DFT results

GeP (P-3m1), two-dimensional (2D) nanosheet, 2 layers by r2SCAN+D3(BJ) → energy of cleavage 0.30 J m⁻²
NbO2I (Pnma), sheet, 2 layers by r2SCAN+D3(BJ) → energy of cleavage 0.26 J m⁻²
LaPtI (P-3m1), two-dimensional (2D) nanosheet, 2 layers by HSE06+D3 → energy of cleavage 0.16 J m⁻²
NbCoTe2 (P3m1), two-dimensional (2D) nanosheet, 1 layer by PET-OMat-S+D3(BJ) (machine-learned potential) → energy of cleavage 0.61 J m⁻²
SbS2 (C2/m), sheet, 2 layers by HSE06+D3 → energy of cleavage 0.30 J m⁻²
PtTeCl2 (P-1), two-dimensional (2D) nanosheet, 1 layer by r2SCAN+rVV10 → energy of cleavage 0.32 J m⁻²
AuF2 (Cmce), two-dimensional (2D) nanosheet, 2 layers by r2SCAN+D3(BJ) → energy of cleavage 0.43 J m⁻²
Hf3TiS4Se4 (Cm), two-dimensional (2D) nanosheet, 1 layer by rVV10 → energy of cleavage 0.39 J m⁻²
Zr2TiPdTe8 (Pm), two-dimensional (2D) nanosheet, 2 layers by rVV10 → energy of cleavage 0.47 J m⁻²
Sn5S8Se2 (C2/m), sheet, 2 layers by rVV10 → energy of cleavage 0.37 J m⁻²
InClBr2 (C2), two-dimensional (2D) nanosheet, 1 layer by r2SCAN+D3(BJ) → energy of cleavage 0.17 J m⁻²
ScBiTe3 (R3m), two-dimensional (2D) nanosheet, 1 layer by rVV10 → energy of cleavage 0.46 J m⁻²
MgTe (R-3m), two-dimensional (2D) nanosheet, 1 layer by rVV10 → energy of cleavage 0.26 J m⁻²
NbSe2I2 (C2/m), two-dimensional (2D) nanosheet, 1 layer by PET-OMAD-S+D3(BJ) (machine-learned potential) → energy of cleavage 0.51 J m⁻²
Hf2VSnS8 (P2/m), two-dimensional (2D) nanosheet, 1 layer by rVV10 → energy of cleavage 0.37 J m⁻²
CdBr2 (P6_3mc), two-dimensional (2D) nanosheet, 2 layers by DFT (LDA) → energy of cleavage 0.13 J m⁻²
LuOBr (R-3m), two-dimensional (2D) nanosheet, 2 layers by r2SCAN+D3(BJ) → energy of cleavage 0.26 J m⁻²
ZrSn2Se6 (R-3), two-dimensional (2D) nanosheet, 1 layer by rVV10 → energy of cleavage 0.37 J m⁻²
Zr2SSe2Te (Cm), two-dimensional (2D) nanosheet, 1 layer by r2SCAN+D3(BJ) → energy of cleavage 0.33 J m⁻²
HRhS2 (Pmn2_1), two-dimensional (2D) nanosheet, 2 layers by MACE-MPA-0+D3(BJ) (machine-learned potential) → energy of cleavage 0.53 J m⁻²
InGeS3 (P-31m), two-dimensional (2D) nanosheet, 1 layer by SevenNet-l3i5+D3(BJ) (machine-learned potential) → energy of cleavage 0.32 J m⁻²
Re2SeTe3 (P-1), two-dimensional (2D) nanosheet, 2 layers by HSE06+D3 → energy of cleavage 0.33 J m⁻²
Li2PdI6 (P-31m), sheet, 2 layers by r2SCAN+D3(BJ) → energy of cleavage 0.20 J m⁻²
VNICl3 (P-1), sheet, 2 layers by HSE06+D3 → energy of cleavage 0.13 J m⁻²
Ca2CdI6 (P-31m), two-dimensional (2D) nanosheet, 4 layers by MACE-MPA-0+D3(BJ) (machine-learned potential) → energy of cleavage 0.19 J m⁻²
W2ReS6 (Cm), two-dimensional (2D) nanosheet, 1 layer by rev-vdW-DF2 → energy of cleavage 0.43 J m⁻²
CdSbO2F (P21/m), sheet, 1 layer by rVV10 → energy of cleavage 0.96 J m⁻²
InGa5Se2S4 (Cm), sheet, 1 layer by HSE06+D3 → energy of cleavage 0.20 J m⁻²
Sr2CaI6 (C2/m), two-dimensional (2D) nanosheet, 2 layers by PET-MAD-S 1.6+D3(BJ) (machine-learned potential) → energy of cleavage 0.17 J m⁻²
WMoS2Se2 (C2/m), two-dimensional (2D) nanosheet, 2 layers by SevenNet-l3i5+D3(BJ) (machine-learned potential) → energy of cleavage 0.51 J m⁻²
AuPS2 (Pm), two-dimensional (2D) nanosheet, 1 layer by PET-OMat-S+D3(BJ) (machine-learned potential) → energy of cleavage 0.43 J m⁻²
HfTiSe3Te (Pm), two-dimensional (2D) nanosheet, 2 layers by r2SCAN+D3(BJ) → energy of cleavage 0.38 J m⁻²